optB88-vdW//rev-vdW-DF2 gives loss of one H atom from adsorbed CH3CCH to the surface, forming CH2CCH* and H*, on Si-terminated NiSi2(111) (remark: not checked against measurements) a reaction energy (each species adsorbed separately) of 0.35 eV.